rev-vdW-DF2 predicts that TaW3SSe7 [Cm] has an electronic density of states near the Fermi level (within about 0.4 eV) of 0.269 states/eV per atom.